Computed values

PBE gives MoC in P63/mmc a density of states within about 0.4 eV of the Fermi level of 0.362 states/eV per atom.

PBEsol predicts that TiCoSi in P-62m (-4.5% (0001) biaxial strain) has a strain normal to the (0001) plane of 4.240 %.

PBEsol predicts that Ca2ZrTiO6 in P4/mmm has a formation energy of -3.2 eV per atom.

GFN1-xTB (tight binding) predicts that ordered In0.2Ga0.8As in R3m has a bulk modulus of 58 GPa.

PBEsol gives Na5LiS6 in Amm2 (+0.8% (010) biaxial strain) an electron effective mass of 0.34 electron masses.

Experimentally, unstrained SiC (4H, P63mc) has a hole mass of 1 m_e (density-of-states). r2SCAN predicts that 4H-SiC in P63mc (-1% (11-20) biaxial strain) has a hole mass (harmonic mean over directions) of 0.594 m_e.

PW91 gives ordered Ta0.8Nb0.2C in I4/mmm (+2.4% [001]/[110] shear strain) a calculated band gap of 0.0 eV.

PBEsol gives Sc3TlN in Pm-3m a density of 6.793 g/cm³, a mean distance to the nearest neighbour of 2.393 Å, a lattice constant a of 4.420 Å and a mean distance from the Tl site to its 12 nearest neighbours of 3.125 Å.

PBEsol predicts that CsCl-type PdAl (under 5 GPa pressure) has a density of states within about 0.2 eV of the Fermi level of 0.315 states/eV per atom and a mean Fermi velocity of 9.819 10⁵ m/s.

HSE06@PBE predicts that PHF2 in P212121 has a calculated smallest direct gap of 4.272 eV.

PBEsol gives ScAl3O6 in R-3 a hole mass (harmonic mean over directions) of 1.276 m_e and an energy relative to the R3 order of 14.93 meV/atom.

PBE gives Ga5N2P2As in R3m (uniaxial strain ε = +2% along [0001]) a mean transverse strain of -0.414 %.

LAK gives HgNiO2 in R-3m a density of states within about 0.2 eV of the Fermi level of 0.543 states/eV per atom and a mean Fermi velocity of 2.981 10⁵ m/s.

r2SCAN gives MoSiC2 in P3m1 (uniaxial strain ε = +3% along [0001]) a mean transverse strain of -0.632 %.

PW91 predicts that Sc2S2Se in I-4m2 (at 6 GPa) has a volume of 22 Å³ per atom.

optB88-vdW predicts that Pb2TiSnO6 in P4/mmm (remark: doubtful) has a hole mass (harmonic mean over directions) of 1.436 m_e.